Q: What does DFT-PBEsol give for an Al dopant on a Zn site (Al_Zn) in Cd1 Mg4 O6 Zn1 [P-3m1, trigonal] (1 in 4)?
A: The substitution energy E_sub is -2.13 eV.

Task: estimate the DFT-PBE result for a S dopant on a Br site (S_Br) in ordered LiBr0.75Cl0.25 [Pm-3m, cubic] (1 in 12).
Answer: substitution energy E_sub 2.65 eV

Task: estimate the MACE-MPA-0 (machine-learned potential) result for Bi substituting for Si in Ru4GeSi3 [R3] (1 in 12).
Answer: substitution energy E_sub 3.18 eV

Task: estimate the PET-OMat-S (machine-learned potential) result for a B dopant on a C site (B_C) (next to 3 Ti and 3 Zr) in C1 N1 Ti1 Zr1 [R3m, rhombohedral] (1 in 8).
Answer: substitution energy E_sub 0.97 eV

Q: What does DFT-PBEsol give for a Hf dopant on a Zr site (Hf_Zr) in Co2 Si2 Zr1 [I4/mmm, tetragonal] (1 in 5)?
A: The substitution energy E_sub is 0.27 eV.

Q: What does DFT-PBE give for a Sn dopant on an In site (Sn_In) in ordered Sc0.75In0.25N [I4/mmm, tetragonal] (1 in 4)?
A: The substitution energy E_sub is 0.56 eV.

Q: What does DFT-r2SCAN give for an As dopant on a Te site (As_Te) (next to 3 In and 3 Sb) in a sheet of In1 Sb1 Te3 (1 in 12) (remark: doubtful: it includes the strain energy of another functional's geometry)?
A: The substitution energy E_sub is 0.93 eV.

Task: estimate the DFT-PBE result for a Bi dopant on a Te site (Bi_Te) (site 3 of 4) in ordered W0.5Mo0.5Te2 [P21/m, monoclinic] (1 in 16) (remark: doubtful: it includes the strain energy of another functional's geometry).
Answer: substitution energy E_sub 1.09 eV

Task: estimate the PET-OMat-S (machine-learned potential) result for a Pb dopant on an Al site (Pb_Al) (next to 2 Al, 4 Cu and 4 Ru) in Al3 Cu1 Ru1 [I4mm, tetragonal] (1 in 15).
Answer: substitution energy E_sub 2.69 eV

Q: What does DFT-r2SCAN give for a Se dopant on a S site (Se_S) in K1 Pt2 S3 [R-3m, rhombohedral] (1 in 12)?
A: The substitution energy E_sub is 0.16 eV.

Task: estimate the DFT (LDA) result for Li substituting for Hg (next to 3 S and 1 Te) in Hg2STe [R3m] (1 in 14).
Answer: substitution energy E_sub -1.60 eV

Task: estimate the DFT-PBE result for a Bi dopant on a Sr site (Bi_Sr) in tetragonal strontium hafnate [I4/mcm, tetragonal] (1 in 8).
Answer: substitution energy E_sub 6.26 eV